Relaxed structures from a DFT study of the reaction O-H* + SiMe2Cl2 → O-SiMe2Cl* + HCl (first ligand exchange) on amorphous SiO2 with 4.1 OH per nm²

They can include metastable forms, forms that only their symmetry keeps from distorting, and reference structures, such as a clean host or a free molecule. Many lattices were held, and may come from another functional. Learned potentials proposed many of the starting structures, and made any amorphous part.

A slab (2 C, 1 Cl, 17 H, 60 O and 30 Si atoms), relaxed in r2SCAN+rVV10 with the first 34 atoms held:
110
Lattice="12.0481 0 0 -0.1842 12.0409 0 0 0 27.5" pbc="T T F"
H 6.495 8.504 6
H 1.397 2.37 6.221
H 5.891 4.253 6.189
H 11.44 11.547 6.235
O 0.269 11.591 6.618
O 0.771 2.226 6.933
O 8.161 3.645 7.092
H 10.633 4.226 7.212
Si 6.606 3.958 7.436
Si 6.571 8.685 7.449
Si 0.771 0.764 7.654
O 7.192 10.182 7.743
H 2.94 4.14 7.884
Si 9.444 3.98 8.027
O 5.941 2.668 8.148
O 7.549 7.546 8.092
O 5.076 8.57 8.086
O 2.237 0.405 8.21
O 6.488 5.182 8.481
O 9.145 0.083 8.704
O 11.695 0.874 8.784
O 9.067 5.368 8.81
O 3.884 10.753 8.875
O 9.703 2.679 8.951
Si 7.654 6.183 8.968
Si 7.948 10.878 9
Si 3.326 0.06 9.347
Si 10.2 1.178 9.301
Si 4.285 9.267 9.312
O 8.806 9.659 9.647
O 2.968 8.441 9.835
O 6.863 11.426 10.101
O 5.329 9.28 10.562
O 2.308 11.819 10.685
Si 3.02 4.298 9.329
O 3.012 5.894 9.459
O 4.471 1.165 9.662
Si 5.369 2.515 9.671
O 4.388 3.75 9.991
O 1.811 3.597 10.155
O 7.319 6.418 10.536
Si 2.852 7.02 10.575
O 6.533 2.618 10.811
O 10.358 1.095 10.903
Si 9.198 9.471 11.214
O 1.41 6.785 11.286
O 11.732 3.284 11.55
O 10.686 9.994 11.496
O 4.136 7.029 11.58
Si 1.3 3.316 11.668
O 9.005 7.956 11.709
Si 7.111 11.491 11.705
O 9.048 3.181 11.772
Si 10.457 2.365 11.914
Si 4.964 8.401 11.911
O 7.974 0.86 12.04
Si 7.616 2.433 12.012
Si 7.657 7.082 11.965
Si 2.011 0.283 12.139
O 8.179 10.357 12.103
O 1.949 1.916 12.213
O 0.339 11.781 12.388
O 6.411 8.002 12.489
O 1.699 4.571 12.654
O 5.866 11.328 12.725
Si 1.185 6.123 12.757
O 3.968 9.259 12.847
Si 11.42 10.572 12.813
O 7.938 6.048 13.168
O 2.773 11.634 13.268
O 10.74 1.83 13.405
O 11.727 6.138 13.372
O 0.222 9.313 13.372
O 7.143 2.766 13.522
O 1.975 7.182 13.721
O 10.351 11.225 13.868
Si 3.381 10.282 13.953
Si 1.177 8.46 14.372
Si 5.964 11.289 14.379
Si 10.316 0.698 14.478
H 8.034 10.435 14.516
Si 8.243 6.472 14.724
O 9.709 7.201 14.724
O 8.772 0.973 14.836
O 6.245 0.74 14.949
Si 7.397 1.872 14.884
H 1.317 2.905 14.931
Si 11.198 6.618 14.856
O 2.283 9.517 14.883
O 7.145 10.274 14.858
O 4.58 10.688 14.937
H 2.25 1.405 15.02
H 7.05 8.362 15.13
O 7.118 7.42 15.355
O 0.166 7.763 15.439
C 1.733 2.162 15.618
O 8.355 5.125 15.63
O 11.247 0.816 15.776
O 11.063 5.352 15.863
H 9.26 4.968 15.957
H 7.549 3.724 16.072
H 2.485 2.657 16.239
O 7.292 2.785 16.185
H 11.765 4.889 16.332
Si 0.426 1.401 16.675
H 1.252 11.285 17.209
C 1.029 0.073 17.798
Cl 11.69 2.938 17.842
H 0.034 11.728 18.419
H 1.821 0.442 18.454

A slab (2 C, 1 Cl, 17 H, 60 O and 30 Si atoms), relaxed in r2SCAN+rVV10 with the first 34 atoms held:
110
Lattice="12.0481 0 0 -0.1842 12.0409 0 0 0 27.5" pbc="T T F"
H 6.495 8.504 6
H 1.397 2.37 6.221
H 5.891 4.253 6.189
H 11.44 11.547 6.235
O 0.269 11.591 6.618
O 0.771 2.226 6.933
O 8.161 3.645 7.092
H 10.633 4.226 7.212
Si 6.606 3.958 7.436
Si 6.571 8.685 7.449
Si 0.771 0.764 7.654
O 7.192 10.182 7.743
H 2.94 4.14 7.884
Si 9.444 3.98 8.027
O 5.941 2.668 8.148
O 7.549 7.546 8.092
O 5.076 8.57 8.086
O 2.237 0.405 8.21
O 6.488 5.182 8.481
O 9.145 0.083 8.704
O 11.695 0.874 8.784
O 9.067 5.368 8.81
O 3.884 10.753 8.875
O 9.703 2.679 8.951
Si 7.654 6.183 8.968
Si 7.948 10.878 9
Si 3.326 0.06 9.347
Si 10.2 1.178 9.301
Si 4.285 9.267 9.312
O 8.806 9.659 9.647
O 2.968 8.441 9.835
O 6.863 11.426 10.101
O 5.329 9.28 10.562
O 2.308 11.819 10.685
Si 3.018 4.295 9.331
O 3.004 5.891 9.458
O 4.47 1.166 9.662
Si 5.369 2.516 9.671
O 4.39 3.752 9.989
O 1.815 3.588 10.163
O 7.322 6.417 10.536
Si 2.852 7.019 10.573
O 6.535 2.621 10.809
O 10.357 1.093 10.903
Si 9.199 9.473 11.214
O 1.411 6.786 11.289
O 10.686 10 11.495
O 11.735 3.277 11.556
O 4.14 7.023 11.573
Si 1.303 3.312 11.677
O 9.009 7.957 11.708
Si 7.11 11.491 11.705
O 9.05 3.178 11.777
Si 10.458 2.359 11.918
Si 4.967 8.396 11.908
O 7.973 0.86 12.037
Si 7.615 2.434 12.01
Si 7.662 7.081 11.964
Si 2.017 0.281 12.142
O 8.18 10.358 12.105
O 1.956 1.916 12.232
O 0.341 11.786 12.387
O 6.415 8.001 12.486
O 1.696 4.571 12.658
O 5.866 11.328 12.726
Si 1.184 6.122 12.758
Si 11.427 10.574 12.81
O 3.973 9.247 12.85
O 7.94 6.049 13.168
O 2.782 11.62 13.257
O 10.739 1.823 13.409
O 11.722 6.144 13.366
O 0.235 9.314 13.357
O 7.137 2.764 13.519
O 1.975 7.177 13.725
Si 3.385 10.275 13.95
O 10.366 11.22 13.877
Si 1.178 8.459 14.368
Si 5.962 11.289 14.38
Si 10.31 0.693 14.481
H 8.027 10.423 14.49
Si 8.236 6.478 14.725
O 9.7 7.215 14.726
O 8.761 0.958 14.819
Si 11.188 6.626 14.846
Si 7.394 1.867 14.879
O 2.285 9.513 14.881
O 7.146 10.275 14.857
O 4.582 10.681 14.937
O 6.237 0.739 14.953
H 7.041 8.367 15.127
H 2.062 1.66 15.292
O 7.107 7.425 15.351
O 0.153 7.774 15.428
O 8.348 5.135 15.635
O 11.21 0.833 15.795
H 2.237 0.008 15.911
H 9.258 4.977 15.949
O 11.05 5.369 15.862
H 7.552 3.722 16.064
C 1.986 1.036 16.187
O 7.311 2.779 16.182
H 11.755 4.78 16.158
Si 0.301 1.088 16.926
H 2.74 1.379 16.901
Cl 0.011 3.019 17.664
H -0.049 10.933 17.984
C -0.149 11.967 18.329
H 11.084 0.049 18.752
H 0.767 0.092 19.124

A slab (2 C, 1 Cl, 17 H, 60 O and 30 Si atoms), relaxed in r2SCAN+rVV10 with the first 34 atoms held:
110
Lattice="12.0481 0 0 -0.1842 12.0409 0 0 0 27.5" pbc="T T F"
H 6.495 8.504 6
H 1.397 2.37 6.221
H 5.891 4.253 6.189
H 11.44 11.547 6.236
O 0.269 11.59 6.618
O 0.771 2.226 6.933
O 8.161 3.645 7.092
H 10.634 4.226 7.212
Si 6.606 3.958 7.436
Si 6.571 8.685 7.449
Si 0.771 0.764 7.654
O 7.192 10.182 7.744
H 2.94 4.14 7.884
Si 9.444 3.98 8.027
O 5.941 2.668 8.148
O 7.549 7.546 8.092
O 5.076 8.57 8.086
O 2.237 0.405 8.21
O 6.488 5.182 8.481
O 9.145 0.083 8.704
O 11.695 0.874 8.784
O 9.067 5.368 8.81
O 3.884 10.753 8.875
O 9.703 2.679 8.951
Si 7.654 6.183 8.968
Si 7.948 10.878 9
Si 3.326 0.06 9.346
Si 10.2 1.178 9.301
Si 4.285 9.267 9.312
O 8.806 9.659 9.647
O 2.968 8.441 9.835
O 6.863 11.426 10.101
O 5.329 9.28 10.562
O 2.308 11.819 10.685
Si 3.012 4.293 9.33
O 3.003 5.889 9.463
O 4.473 1.164 9.662
Si 5.366 2.516 9.672
O 4.383 3.748 9.99
O 1.803 3.586 10.151
O 7.322 6.419 10.536
Si 2.85 7.021 10.574
O 6.528 2.624 10.815
O 10.357 1.095 10.902
Si 9.199 9.472 11.213
O 1.407 6.799 11.284
O 10.691 9.99 11.482
O 11.733 3.279 11.567
O 4.136 7.027 11.578
Si 1.303 3.312 11.672
O 9.006 7.958 11.713
Si 7.112 11.491 11.705
O 9.046 3.183 11.771
Si 10.454 2.362 11.916
Si 4.963 8.399 11.91
O 7.974 0.861 12.032
Si 7.615 2.434 12.011
Si 7.658 7.083 11.965
Si 2.013 0.285 12.141
O 8.183 10.36 12.104
O 1.958 1.917 12.216
O 0.336 11.787 12.378
O 6.41 8 12.49
O 1.709 4.579 12.635
Si 1.187 6.124 12.748
O 5.869 11.331 12.73
O 3.969 9.258 12.848
Si 11.435 10.563 12.795
O 7.943 6.051 13.17
O 0.247 9.307 13.341
O 2.766 11.628 13.272
O 10.713 1.815 13.407
O 11.723 6.137 13.354
O 7.15 2.754 13.528
O 1.976 7.171 13.724
O 10.363 11.197 13.86
Si 3.374 10.278 13.953
Si 1.178 8.454 14.364
Si 5.955 11.286 14.383
Si 10.302 0.664 14.459
H 8.018 10.419 14.519
Si 8.241 6.47 14.728
O 9.705 7.203 14.745
O 8.754 0.911 14.818
Si 11.194 6.612 14.839
Si 7.404 1.847 14.88
O 2.282 9.507 14.884
O 7.129 10.262 14.864
O 4.572 10.686 14.939
O 6.234 0.736 14.962
H 7.027 8.345 15.132
O 7.109 7.406 15.365
O 0.148 7.77 15.419
Cl 1.207 2.988 15.567
O 8.365 5.123 15.633
O 11.218 0.792 15.772
H 11.807 4.655 15.809
O 11.108 5.331 15.843
H 9.286 4.956 15.907
H 7.581 3.708 16.055
O 7.368 2.759 16.187
H 1.868 11.947 16.376
Si 0.251 1.532 16.735
C 1.552 0.335 17.248
H 10.685 3.109 17.716
H 0.93 11.554 17.823
H 2.313 0.819 17.865
C 11.422 2.4 18.104
H 10.888 1.672 18.722
H 0.071 2.947 18.743

A slab (2 C, 1 Cl, 17 H, 60 O and 30 Si atoms), relaxed in r2SCAN+rVV10 with the first 34 atoms held:
110
Lattice="12.0481 0 0 -0.1842 12.0409 0 0 0 27.5" pbc="T T F"
H 6.495 8.504 6
H 1.397 2.37 6.221
H 5.891 4.253 6.189
H 11.44 11.547 6.236
O 0.269 11.59 6.618
O 0.771 2.226 6.933
O 8.161 3.645 7.092
H 10.634 4.226 7.212
Si 6.606 3.958 7.436
Si 6.571 8.685 7.449
Si 0.771 0.764 7.654
O 7.192 10.182 7.744
H 2.94 4.14 7.884
Si 9.444 3.98 8.027
O 5.941 2.668 8.148
O 7.549 7.546 8.092
O 5.076 8.57 8.086
O 2.237 0.405 8.21
O 6.488 5.182 8.481
O 9.145 0.083 8.704
O 11.695 0.874 8.784
O 9.067 5.368 8.81
O 3.884 10.753 8.875
O 9.703 2.679 8.951
Si 7.654 6.183 8.968
Si 7.948 10.878 9
Si 3.326 0.06 9.346
Si 10.2 1.178 9.301
Si 4.285 9.267 9.312
O 8.806 9.659 9.647
O 2.968 8.441 9.835
O 6.863 11.426 10.101
O 5.329 9.28 10.562
O 2.308 11.819 10.685
Si 3.018 4.298 9.329
O 3.015 5.894 9.457
O 4.472 1.163 9.66
Si 5.362 2.515 9.666
O 4.39 3.752 9.99
O 1.814 3.591 10.153
O 7.312 6.427 10.53
Si 2.849 7.019 10.574
O 6.528 2.606 10.807
O 10.34 1.093 10.904
Si 9.201 9.471 11.215
O 1.406 6.785 11.276
O 11.733 3.28 11.53
O 10.677 10.011 11.511
O 4.137 7.027 11.576
O 9.037 3.181 11.748
Si 1.303 3.319 11.67
O 9.003 7.958 11.712
Si 7.105 11.481 11.701
Si 10.454 2.375 11.9
Si 4.962 8.399 11.913
Si 7.614 2.432 11.997
Si 7.657 7.079 11.961
Si 2.007 0.286 12.143
O 7.949 0.852 12.083
O 8.176 10.354 12.107
O 1.951 1.92 12.219
O 0.325 11.802 12.383
O 6.409 7.993 12.499
O 1.694 4.58 12.642
O 5.851 11.284 12.702
Si 1.172 6.129 12.752
Si 11.41 10.599 12.829
O 3.971 9.252 12.858
O 7.945 6.016 13.134
O 11.712 6.155 13.35
O 2.765 11.621 13.265
O 10.708 1.862 13.399
O 0.206 9.346 13.394
O 7.146 2.781 13.514
O 1.959 7.199 13.706
O 10.327 11.265 13.872
Si 3.359 10.273 13.959
Si 5.959 11.219 14.347
Si 1.154 8.461 14.38
H 7.981 10.256 14.361
Si 10.335 0.734 14.49
Si 8.283 6.35 14.702
O 9.703 7.146 14.74
Si 7.38 1.85 14.837
O 7.136 10.206 14.829
O 6.283 0.679 14.901
O 8.816 1.103 14.943
Si 11.209 6.572 14.87
O 2.275 9.504 14.891
O 4.57 10.679 14.94
H 6.993 8.143 15.193
O 7.119 7.209 15.414
O 0.145 7.757 15.433
O 8.564 4.985 15.524
Cl 4.206 3.415 15.643
O 11.347 0.785 15.746
H 7.9 4.3 15.717
O 11.281 5.305 15.868
H 10.404 4.905 15.994
O 7.113 2.816 16.116
H 11.491 1.625 16.189
Si 5.731 3.132 17
H 6.168 5.545 17.204
H 5.106 0.798 17.442
C 6.045 4.708 17.899
C 5.317 1.677 18.056
H 6.954 4.632 18.503
H 5.21 4.945 18.564
H 6.143 1.438 18.732
H 4.432 1.887 18.661
